Relaxed structures from a DFT study of a Ga vacancy near the interface of SiO2 on GaN(1-100)

They can include metastable forms and reference structures, such as a clean host or a free molecule. Learned potentials proposed many of the starting structures, and made any amorphous part.

A periodic cell (Ga79H4N80O70Si35, net moment 1 μB), relaxed in r2SCAN:
268
Lattice="12.7344 0 0 0 10.3688 0 -0.7418 0.9081 25.2844" pbc="T T T"
N 10.84 9.612 0.499
N 4.575 4.775 0.633
Ga 1.413 7.992 0.624
N 1.478 9.976 0.601
Ga 1.406 2.743 0.704
N 7.769 4.537 0.654
N 1.409 4.682 0.721
Ga 4.627 2.817 0.805
O 10.952 4.854 0.795
Ga 7.734 7.919 0.778
Ga 4.566 8.008 0.833
N 4.631 9.963 0.841
Ga 7.86 2.585 0.859
Ga 10.98 7.625 0.851
N 7.705 9.878 0.893
Ga 12.475 0.111 1.435
Ga 6.187 5.34 1.646
Ga 2.997 5.42 1.623
Ga 9.389 0.127 1.656
Ga 2.992 0.229 1.709
N 12.662 2.012 1.7
N 3.007 2.178 1.691
Ga 9.279 5.271 1.669
Ga 12.618 5.388 1.654
N 9.306 7.204 1.74
N 6.147 7.284 1.726
N 12.66 7.329 1.736
N 2.935 7.363 1.69
Ga 6.181 0.216 1.833
N 9.383 2.006 1.793
N 6.181 2.155 1.784
N 12.517 9.916 3.373
Ga 9.381 2.711 3.52
Ga 12.502 2.744 3.47
Ga 2.982 2.797 3.515
N 6.17 4.732 3.492
N 9.345 4.676 3.498
N 12.538 4.703 3.462
N 2.984 4.755 3.459
Ga 9.351 7.911 3.541
Ga 2.95 7.969 3.525
Ga 12.563 7.974 3.53
N 2.971 9.925 3.511
N 9.371 9.85 3.505
Ga 6.189 2.778 3.579
Ga 6.164 7.938 3.553
N 6.161 9.889 3.606
Ga 1.353 0.201 4.372
Ga 7.791 0.169 4.444
Ga 10.958 0.165 4.385
N 4.564 2.149 4.449
N 1.381 2.151 4.41
Ga 10.948 5.349 4.398
Ga 1.385 5.372 4.408
Ga 4.569 5.385 4.411
Ga 7.766 5.352 4.431
N 4.546 7.331 4.447
N 10.97 7.3 4.437
Ga 4.555 0.195 4.459
N 7.774 2.119 4.481
N 10.965 2.114 4.456
N 1.39 7.324 4.475
N 7.755 7.299 4.466
Ga 1.373 2.787 6.245
N 1.381 4.741 6.242
N 10.941 4.734 6.246
N 1.37 9.931 6.222
N 10.952 9.911 6.237
Ga 4.567 2.794 6.271
Ga 7.766 2.778 6.288
Ga 10.939 2.779 6.266
N 4.568 4.748 6.25
N 7.758 4.732 6.268
Ga 1.388 7.979 6.293
Ga 4.552 7.974 6.284
Ga 7.756 7.963 6.289
Ga 10.96 7.96 6.271
N 4.552 9.923 6.278
N 7.764 9.912 6.279
N -0.208 2.149 7.176
N 9.355 2.147 7.206
N 2.966 2.155 7.158
N 6.162 2.151 7.184
Ga -0.208 5.386 7.173
Ga 2.968 5.393 7.163
Ga 6.163 5.386 7.173
Ga 9.355 5.377 7.177
N -0.189 7.337 7.231
N 2.968 7.344 7.233
N 6.146 7.336 7.193
N 9.365 7.328 7.182
Ga -0.205 10.565 7.165
Ga 2.955 10.572 7.166
Ga 6.157 10.566 7.166
Ga 9.363 10.561 7.165
Ga -0.224 2.806 8.994
Ga 2.965 2.806 8.978
Ga 6.162 2.808 9.006
Ga 9.337 2.803 9.036
N -0.215 4.761 9.012
N 2.96 4.762 8.993
N 6.162 4.761 9.011
N 9.349 4.752 9.018
Ga 6.14 7.987 9.024
Ga 9.368 7.986 9.004
N -0.205 9.936 9
N 2.958 9.942 8.999
N 6.144 9.935 8.994
N 9.349 9.939 9.001
Ga -0.176 7.99 9.074
Ga 2.963 7.999 9.078
N 1.371 2.154 9.87
N 4.563 2.158 9.882
N 10.931 2.175 9.949
Ga 1.375 5.432 9.921
Ga 4.555 5.417 9.896
Ga 7.76 5.38 9.942
N 7.762 7.333 9.875
Ga 1.38 10.56 9.938
Ga 4.551 10.569 9.918
Ga 7.736 10.6 9.883
Ga 10.943 10.587 9.91
N 7.736 2.185 9.968
Ga 10.932 5.39 9.951
N 10.955 7.343 9.959
N 4.552 7.366 10.004
N 1.406 7.377 10.094
Ga 1.369 2.86 11.642
Ga 4.541 2.832 11.674
N 1.361 4.822 11.731
N 4.55 4.788 11.698
Ga 7.767 8.023 11.653
N 4.527 9.944 11.742
N 10.942 9.943 11.726
N 7.716 9.966 11.685
Ga 7.703 2.816 11.827
Ga 10.928 2.837 11.779
N 7.77 4.758 11.798
N 10.908 4.784 11.797
Ga 10.958 7.998 11.771
N 1.382 9.922 11.761
Ga 4.573 8.01 11.863
Ga 1.416 8.004 12.019
N 2.937 2.216 12.528
N -0.179 2.145 12.614
N 6.249 7.323 12.627
N 9.322 7.415 12.645
Ga 9.322 10.572 12.601
N 6.076 2.129 12.736
N 9.329 2.136 12.651
Ga -0.218 5.371 12.746
Ga 2.977 5.401 12.683
Ga 6.139 5.368 12.661
Ga -0.208 10.548 12.681
Ga 6.13 10.536 12.676
Ga 2.952 10.605 12.724
Ga 9.335 5.438 12.765
N -0.238 7.326 12.904
N 3.102 7.364 13.127
H 9.368 2.412 13.635
Si 0.009 2.771 14.24
Si 2.864 2.846 14.173
O 2.857 4.434 14.184
O 5.943 4.407 14.191
O 6.109 9.534 14.204
O 9.171 9.76 14.198
H 2.861 10.271 14.199
Si 5.72 2.834 14.333
O -0.177 4.358 14.253
Si 6.381 7.96 14.27
Si 9.228 8.165 14.257
O -0.248 9.64 14.266
O 9.456 5.012 14.522
Si 12.16 8.092 14.499
O 1.471 2.272 14.774
O 4.242 2.332 14.83
Si 3.638 7.504 14.903
O 7.841 7.583 14.895
O 10.624 7.738 14.93
O 11.558 2.017 15.047
O 5.213 7.09 14.974
O 6.638 2.18 15.453
O 0.215 7.441 15.739
O 3.695 8.951 15.687
O 2.854 6.485 15.875
Si 9.318 4.82 16.105
O 7.85 4.262 16.466
Si 11.36 2.466 16.586
O 10.388 3.73 16.651
Si 7.288 2.801 16.783
O 8.411 1.693 17
O 0.082 2.885 17.135
O 9.509 6.104 17.064
Si 3.891 9.24 17.286
Si 0.122 7.671 17.351
O 10.855 1.229 17.499
Si 2.783 6.492 17.505
O 0.43 9.246 17.564
O 2.808 10.393 17.64
O 1.237 6.658 17.957
O 3.589 7.809 17.995
O 5.28 9.685 18.018
O 6.376 2.949 18.087
O 11.462 7.397 18.091
Si 9.383 1.259 18.173
O 3.473 5.207 18.189
Si 10.062 6.688 18.454
Si 1.439 10.117 18.464
Si 0.44 2.667 18.694
O 8.906 10.197 18.652
O 0.801 1.123 18.972
O 1.656 3.601 19.05
O 8.961 7.687 19.075
O 4.137 2.829 19.255
Si 3.134 4.08 19.308
O 9.359 2.384 19.35
Si 5.711 2.583 19.498
O 11.933 3.208 19.561
Si 5.602 9.879 19.623
O 10.306 5.621 19.657
Si 8.547 9.082 19.742
O 1.807 9.181 19.71
O 5.978 1.054 19.889
O 6.948 9.058 20.044
Si 10.647 2.622 20.32
O 4.304 9.525 20.555
O 11.127 1.115 20.674
O 6.284 3.47 20.724
O 3.187 4.637 20.815
O 3.206 7.212 20.842
Si 2.873 8.782 20.835
O 8.083 5.363 21.041
O 9.476 9.405 21.041
Si 9.701 5.261 21.112
O 5.447 5.903 21.279
O 10.188 3.728 21.428
Si 6.639 4.821 21.522
Si 3.835 5.912 21.523
Si 10.795 10.202 21.583
O 12.017 9.126 21.729
O 2.019 9.073 22.18
O 10.242 6.293 22.28
Si 0.535 9.3 22.788
O 10.476 10.991 22.981
O 6.717 4.624 23.141
O 3.404 5.816 23.093
O 0.311 10.881 23.129
Si 9.719 7.049 23.618
O 9.816 8.684 23.702
O 8.182 6.639 23.77
O 8.067 10.622 23.75
O 2.633 0.859 23.853
O 5.412 10.994 23.889
O 5.592 6.73 24.134
Si 9.599 10.273 24.088
Si 6.9 5.813 24.221
O 0.368 8.441 24.153
Si 1.107 1.263 24.282
O 0.796 2.825 24.38
Si 4.004 6.577 24.377
Si 6.875 1.013 24.523
Si 4.039 1.249 24.513
O 4.128 2.844 24.541
O 3.454 8.063 24.548
O 7.158 2.57 24.581
H 7.014 8.526 24.581
H 0.612 5.951 25.049
N 10.532 6.868 25.116

A periodic cell (Ga79H4N80O70Si35, net moment 1 μB), relaxed in r2SCAN:
268
Lattice="12.7344 0 0 0 10.3688 0 -0.7418 0.9081 25.2844" pbc="T T T"
N 7.768 4.537 0.638
N 4.588 4.79 0.642
Ga 1.415 8.018 0.603
N 10.832 9.711 0.603
N 1.501 9.989 0.581
Ga 1.357 2.743 0.735
N 11.022 5.033 0.741
Ga 7.769 2.608 0.822
Ga 4.605 2.834 0.812
N 1.442 4.694 0.755
Ga 7.692 7.938 0.798
Ga 4.554 8.021 0.839
N 4.65 9.974 0.833
N 7.707 9.904 0.924
Ga 10.943 7.742 0.986
Ga 12.544 0.243 1.481
Ga 9.332 5.29 1.594
Ga 2.996 5.433 1.629
Ga 9.377 0.117 1.691
Ga 2.998 0.253 1.702
N 12.61 2.089 1.668
N 3.029 2.191 1.693
Ga 12.623 5.329 1.692
Ga 6.186 5.353 1.653
N 9.268 7.254 1.748
N 12.639 7.317 1.663
N 2.926 7.38 1.69
N 6.177 2.167 1.795
N 6.128 7.295 1.751
Ga 6.168 0.228 1.851
O 9.223 1.998 1.864
Ga 12.536 2.74 3.415
N 12.535 9.913 3.388
Ga 2.982 2.803 3.513
N 6.18 4.746 3.496
N 9.357 4.696 3.453
N 12.565 4.714 3.514
N 3 4.766 3.47
Ga 2.954 7.985 3.522
Ga 12.574 7.976 3.499
N 2.982 9.938 3.508
N 9.372 9.893 3.525
Ga 6.183 2.798 3.591
Ga 9.375 2.759 3.572
Ga 9.338 7.939 3.562
Ga 6.156 7.951 3.571
N 6.165 9.904 3.621
Ga 1.365 0.218 4.378
Ga 10.985 0.178 4.392
N 10.966 2.127 4.426
N 1.396 2.16 4.433
Ga 1.404 5.376 4.424
Ga 4.573 5.395 4.418
Ga 7.78 5.368 4.418
Ga 10.964 5.358 4.391
N 10.969 7.315 4.42
Ga 4.552 0.21 4.468
Ga 7.785 0.189 4.465
N 7.777 2.14 4.484
N 4.573 2.162 4.458
N 1.39 7.332 4.462
N 4.544 7.342 4.459
N 7.755 7.315 4.476
Ga 1.387 2.797 6.247
N 10.944 4.745 6.242
N 1.383 9.939 6.23
N 10.961 9.923 6.24
Ga 4.572 2.804 6.279
Ga 7.771 2.794 6.299
Ga 10.953 2.789 6.251
N 7.769 4.747 6.26
N 1.397 4.752 6.261
N 4.578 4.759 6.258
Ga 1.393 7.988 6.285
Ga 4.554 7.985 6.293
Ga 7.76 7.975 6.301
Ga 10.97 7.971 6.263
N 4.558 9.934 6.287
N 7.77 9.924 6.29
N -0.204 2.158 7.173
N 2.978 2.164 7.173
N 6.17 2.162 7.19
N 9.366 2.159 7.202
Ga -0.2 5.392 7.171
Ga 2.979 5.402 7.175
Ga 6.173 5.396 7.173
Ga 9.364 5.388 7.176
N -0.184 7.345 7.226
N 6.151 7.346 7.2
N 9.375 7.339 7.18
N 2.97 7.354 7.236
Ga -0.193 10.574 7.167
Ga 2.962 10.582 7.176
Ga 6.16 10.577 7.177
Ga 9.374 10.574 7.17
Ga -0.217 2.813 8.993
Ga 2.974 2.814 8.987
Ga 6.169 2.817 9.013
Ga 9.348 2.811 9.035
N -0.208 4.768 9.012
N 2.971 4.77 9.004
N 6.171 4.769 9.012
N 9.356 4.761 9.017
Ga 6.146 7.995 9.031
Ga 9.378 7.995 9.004
N -0.196 9.943 9.003
N 2.967 9.949 9.008
N 6.151 9.943 9.003
N 9.358 9.948 9.004
Ga -0.168 7.997 9.071
Ga 2.969 8.006 9.081
N 1.376 2.161 9.875
N 4.573 2.165 9.892
Ga 1.382 5.437 9.924
Ga 4.566 5.423 9.902
Ga 7.768 5.388 9.941
N 7.771 7.341 9.877
Ga 1.388 10.567 9.943
Ga 4.558 10.576 9.927
Ga 7.745 10.607 9.888
Ga 10.952 10.594 9.913
N 7.746 2.192 9.97
N 10.939 2.182 9.951
Ga 10.94 5.396 9.951
N 10.963 7.349 9.958
N 4.558 7.373 10.01
N 1.412 7.382 10.095
Ga 1.375 2.864 11.648
Ga 4.548 2.836 11.684
N 1.368 4.825 11.734
N 4.56 4.793 11.705
Ga 7.776 8.029 11.655
N 10.951 9.948 11.729
N 7.725 9.972 11.69
Ga 7.711 2.822 11.829
Ga 10.937 2.841 11.782
N 7.776 4.763 11.796
N 10.915 4.788 11.798
Ga 10.966 8.003 11.77
N 1.391 9.927 11.768
N 4.535 9.948 11.751
Ga 4.581 8.014 11.869
Ga 1.424 8.008 12.018
N 2.943 2.22 12.537
N -0.173 2.149 12.624
N 6.259 7.328 12.631
N 9.332 7.419 12.646
Ga 9.332 10.577 12.605
N 6.086 2.134 12.744
N 9.337 2.141 12.654
Ga -0.211 5.374 12.748
Ga 2.985 5.404 12.684
Ga 6.148 5.372 12.666
Ga 6.139 10.541 12.683
Ga -0.2 10.552 12.686
Ga 2.96 10.609 12.734
Ga 9.341 5.441 12.759
N -0.23 7.329 12.899
N 3.111 7.364 13.135
H 9.374 2.423 13.636
Si 2.87 2.852 14.18
O 2.862 4.44 14.186
O 5.958 4.412 14.197
O 6.119 9.539 14.212
O 9.188 9.763 14.202
H 2.87 10.275 14.209
Si 0.014 2.776 14.251
Si 5.732 2.838 14.34
O -0.18 4.362 14.258
Si 6.393 7.965 14.274
Si 9.241 8.167 14.258
O -0.239 9.641 14.269
O 9.429 4.984 14.51
Si 12.173 8.091 14.494
O 1.477 2.284 14.789
O 4.252 2.341 14.837
Si 3.648 7.493 14.911
O 7.853 7.588 14.896
O 10.638 7.734 14.928
O 5.227 7.093 14.979
O 11.568 2.017 15.063
O 6.647 2.18 15.461
O 0.239 7.43 15.723
O 3.694 8.938 15.699
O 2.881 6.463 15.886
Si 9.301 4.813 16.094
O 7.845 4.25 16.492
Si 11.346 2.466 16.598
O 10.371 3.727 16.648
Si 7.265 2.796 16.811
O 9.495 6.122 17.019
O 8.346 1.658 17.084
O 0.055 2.883 17.177
Si 0.143 7.65 17.335
Si 3.903 9.219 17.298
O 10.824 1.233 17.507
Si 2.8 6.467 17.515
O 0.457 9.221 17.558
O 2.83 10.38 17.666
O 1.247 6.632 17.949
O 3.599 7.787 18.007
O 5.305 9.651 18.015
O 6.325 2.982 18.092
O 11.473 7.381 18.057
Si 9.375 1.28 18.226
O 3.479 5.182 18.213
Si 10.063 6.69 18.407
Si 1.453 10.092 18.473
Si 0.431 2.634 18.726
O 8.965 10.23 18.788
O 0.78 1.083 18.983
O 1.663 3.557 19.046
O 8.988 7.701 19.057
O 4.132 2.809 19.325
Si 3.126 4.059 19.336
O 9.371 2.443 19.365
Si 5.711 2.569 19.515
O 11.958 3.163 19.645
O 10.286 5.59 19.583
Si 5.628 9.859 19.618
O 1.821 9.155 19.718
Si 8.571 9.057 19.796
O 6.013 1.036 19.862
O 6.967 9.035 20.065
Si 10.629 2.648 20.376
O 4.328 9.52 20.546
O 11.016 1.131 20.795
O 6.307 3.427 20.754
O 3.136 4.633 20.837
Si 2.901 8.774 20.837
O 3.231 7.205 20.852
Si 9.671 5.305 21.049
O 8.052 5.378 20.98
O 9.485 9.308 21.135
O 5.423 5.845 21.304
O 10.172 3.793 21.445
Si 6.645 4.799 21.522
Si 3.813 5.891 21.545
Si 10.808 10.141 21.618
O 12.077 9.123 21.696
O 10.168 6.445 22.129
O 2.07 9.088 22.186
Si 0.58 9.323 22.776
O 6.799 4.622 23.142
O 3.375 5.815 23.113
O 10.55 10.76 23.098
O 0.372 10.91 23.096
Si 9.753 6.894 23.627
O 2.686 0.906 23.84
O 8.162 6.74 23.781
O 8.116 10.523 23.812
O 5.476 11.036 23.89
O 5.583 6.709 24.098
O 0.385 8.461 24.132
Si 6.913 5.836 24.206
Si 9.633 10.2 24.24
Si 1.147 1.293 24.272
O 9.92 8.507 24.251
O 0.858 2.852 24.392
Si 4 6.58 24.384
Si 6.938 0.996 24.543
Si 4.087 1.274 24.515
O 3.475 8.075 24.549
O 7.344 2.536 24.618
O 4.231 2.868 24.559
H 6.889 8.55 24.603
N 10.668 6.001 24.731
H 0.583 5.943 25.081

A periodic cell (Ga79H4N80O70Si35, charge +3), relaxed in HSE06:
268
Lattice="12.7344 0 0 0 10.3688 0 -0.7418 0.9081 25.2844" pbc="T T T"
N 11.721 2.223 0.157
Ga 1.889 2.977 0.342
N 10.933 5.415 0.39
Ga 1.501 7.977 0.531
N 1.454 4.79 0.594
N 4.581 4.797 0.648
N 10.781 9.661 0.582
N 1.482 10.013 0.555
N 7.76 4.522 0.679
Ga 7.804 2.6 0.831
Ga 4.727 2.862 0.833
Ga 7.675 7.946 0.794
Ga 4.582 8.038 0.822
N 4.633 9.998 0.819
Ga 10.865 7.577 0.927
N 7.69 9.909 0.916
Ga 12.488 9.994 1.4
Ga 12.539 5.425 1.46
N 3.013 2.229 1.64
Ga 9.326 5.318 1.558
Ga 3.038 5.502 1.634
N 12.643 7.441 1.623
Ga 9.344 0.1 1.693
Ga 2.998 0.26 1.681
Ga 6.196 5.379 1.665
N 2.938 7.423 1.685
N 6.209 2.159 1.806
N 6.115 7.314 1.754
N 9.214 7.264 1.781
Ga 6.163 0.221 1.851
O 9.279 2.002 1.859
N 12.519 4.789 3.325
N 12.516 9.976 3.325
N 9.357 4.712 3.408
N 2.979 4.804 3.431
Ga 2.988 2.862 3.496
N 6.164 4.763 3.492
Ga 2.957 8.028 3.527
Ga 12.555 7.979 3.513
N 9.357 9.918 3.521
N 2.963 9.988 3.479
Ga 6.18 2.819 3.605
Ga 9.334 2.786 3.573
Ga 6.146 7.969 3.583
Ga 9.304 7.967 3.573
N 6.149 9.922 3.616
Ga 12.512 2.96 3.8
Ga 1.361 0.23 4.371
Ga 10.953 0.19 4.394
N 1.379 2.193 4.364
N 4.543 2.189 4.423
N 10.949 2.155 4.407
Ga 1.402 5.447 4.379
Ga 4.571 5.426 4.428
Ga 7.764 5.391 4.42
Ga 10.908 5.42 4.37
N 1.378 7.381 4.438
N 4.525 7.369 4.448
N 10.958 7.356 4.402
Ga 4.547 0.233 4.475
Ga 7.764 0.203 4.483
N 7.768 2.156 4.48
N 7.739 7.333 4.481
N 1.367 4.774 6.187
N 4.563 4.775 6.239
N 7.766 4.762 6.242
N 10.943 4.765 6.19
N 10.957 9.949 6.214
N 1.364 9.969 6.193
Ga 1.393 2.826 6.293
Ga 4.565 2.825 6.28
Ga 7.755 2.812 6.314
Ga 10.915 2.817 6.316
Ga 1.381 8.013 6.302
Ga 4.545 8.002 6.308
Ga 7.746 7.987 6.322
Ga 10.958 7.994 6.285
N 7.76 9.937 6.285
N 4.544 9.953 6.271
N -0.211 2.179 7.148
N 2.969 2.175 7.149
N 6.154 2.175 7.171
N 9.348 2.167 7.197
Ga 2.965 5.421 7.169
Ga 6.166 5.409 7.185
Ga 9.352 5.405 7.186
Ga 12.522 5.416 7.173
N -0.194 7.365 7.211
N 2.953 7.37 7.218
N 6.138 7.357 7.193
N 9.37 7.354 7.173
Ga -0.204 10.588 7.179
Ga 2.954 10.589 7.184
Ga 6.149 10.586 7.19
Ga 9.359 10.578 7.185
Ga -0.22 2.822 9.014
Ga 2.971 2.82 9.002
Ga 6.163 2.822 9.023
N -0.216 4.776 8.989
N 2.957 4.776 8.975
N 6.171 4.774 9.002
N 9.357 4.766 9.004
Ga 6.14 7.998 9.048
Ga 9.375 7.997 9.027
N 6.145 9.947 8.993
N -0.201 9.95 8.988
N 2.956 9.954 8.992
N 9.358 9.952 8.995
Ga 9.339 2.817 9.062
Ga -0.174 8.002 9.093
Ga 2.959 8.01 9.098
N 1.373 2.163 9.864
N 4.567 2.167 9.88
N 10.937 2.184 9.943
Ga 1.375 5.441 9.932
Ga 4.559 5.425 9.904
N 7.767 7.341 9.873
Ga 4.552 10.576 9.934
Ga 7.738 10.607 9.897
Ga 10.949 10.593 9.929
N 7.739 2.194 9.961
Ga 7.769 5.389 9.962
Ga 10.935 5.398 9.972
N 4.55 7.374 9.999
N 10.96 7.351 9.961
Ga 1.382 10.566 9.957
N 1.402 7.385 10.089
Ga 4.555 2.832 11.693
Ga 1.378 2.858 11.659
N 1.366 4.82 11.726
N 4.56 4.787 11.691
Ga 7.777 8.023 11.67
N 4.535 9.943 11.739
N 10.953 9.94 11.727
N 7.725 9.966 11.681
Ga 7.712 2.819 11.843
Ga 10.943 2.837 11.799
N 7.788 4.761 11.806
N 10.913 4.783 11.806
Ga 10.967 7.994 11.797
N 1.388 9.918 11.763
Ga 4.578 8.011 11.88
Ga 1.421 8.003 12.052
N 2.949 2.212 12.527
N -0.166 2.134 12.617
N 9.341 2.132 12.646
N 6.255 7.32 12.623
Ga 9.33 10.567 12.607
N 6.093 2.126 12.738
Ga 2.987 5.397 12.687
Ga 6.147 5.367 12.67
N 9.329 7.415 12.653
Ga -0.199 10.538 12.701
Ga 6.138 10.534 12.684
Ga 2.962 10.603 12.733
Ga -0.209 5.361 12.766
Ga 9.348 5.439 12.814
N -0.234 7.315 12.918
N 3.105 7.36 13.122
H 9.375 2.397 13.631
Si 2.885 2.84 14.178
O 2.871 4.425 14.175
O 5.961 4.397 14.184
O 6.108 9.524 14.196
O 9.168 9.76 14.196
H 2.874 10.251 14.209
Si 0.033 2.75 14.253
Si 5.743 2.828 14.346
O -0.173 4.33 14.252
Si 6.385 7.955 14.273
Si 9.228 8.168 14.269
O -0.224 9.614 14.268
Si 12.16 8.078 14.527
O 9.491 5.071 14.583
O 1.497 2.263 14.776
O 4.265 2.324 14.822
Si 3.647 7.494 14.912
O 7.842 7.587 14.897
O 10.62 7.748 14.944
O 5.217 7.076 14.957
O 11.613 1.957 15.059
O 6.661 2.181 15.468
O 3.711 8.934 15.699
O 0.191 7.411 15.77
O 2.866 6.468 15.872
Si 9.359 4.785 16.156
O 7.883 4.235 16.477
Si 11.374 2.386 16.595
O 10.387 3.63 16.619
Si 7.283 2.797 16.816
O 8.326 1.635 17.13
O 0.07 2.816 17.194
O 9.597 5.961 17.24
Si 3.909 9.207 17.299
Si 0.134 7.626 17.384
O 10.824 1.165 17.497
Si 2.804 6.458 17.501
O 0.454 9.195 17.596
O 2.827 10.355 17.669
O 1.261 6.613 17.96
O 3.61 7.772 17.998
O 5.298 9.656 18.032
O 6.342 3.022 18.092
Si 9.387 1.242 18.23
O 3.487 5.171 18.192
O 11.502 7.361 18.179
Si 1.463 10.065 18.486
Si 10.12 6.651 18.586
Si 0.469 2.596 18.736
O 8.988 10.197 18.815
O 0.802 1.05 19.023
O 1.712 3.506 19.051
O 8.965 7.652 19.099
Si 3.151 4.07 19.329
O 9.427 2.401 19.379
O 4.2 2.863 19.411
Si 5.776 2.598 19.524
Si 5.641 9.892 19.617
O 12.007 3.134 19.673
O 1.847 9.134 19.739
Si 8.556 9.026 19.8
O 6.059 1.06 19.858
O 10.41 5.743 19.928
O 6.958 9.042 20.08
Si 10.684 2.588 20.38
O 4.341 9.597 20.572
O 11.069 1.068 20.799
O 6.442 3.435 20.758
O 3.127 4.694 20.82
Si 2.949 8.801 20.838
O 3.35 7.257 20.918
O 9.476 9.258 21.153
Si 9.799 5.233 21.325
O 8.184 5.374 21.259
O 5.489 5.814 21.338
O 10.252 3.675 21.522
Si 3.876 5.896 21.533
Si 6.714 4.778 21.579
Si 10.803 10.082 21.591
O 12.063 9.046 21.699
O 2.084 9.079 22.196
O 10.351 6.083 22.688
Si 0.58 9.252 22.727
O 3.424 5.792 23.119
O 10.553 10.711 23.089
O 0.34 10.833 23.1
O 6.728 4.596 23.224
O 2.663 0.919 23.843
O 8.1 10.498 23.815
O 8.178 6.685 23.9
O 5.464 11.085 23.895
Si 9.765 6.776 24.023
O 0.395 8.387 24.11
Si 1.122 1.252 24.212
Si 6.887 5.818 24.244
O 5.598 6.754 24.171
O 9.935 8.476 24.248
Si 9.613 10.143 24.192
O 0.766 2.825 24.28
Si 4.012 6.589 24.371
Si 6.939 0.997 24.533
Si 4.072 1.3 24.502
O 7.381 2.523 24.637
O 4.134 2.897 24.558
N 10.37 3.438 24.593
O 3.436 8.059 24.572
H 6.903 8.569 24.592
H 0.693 6.141 24.951
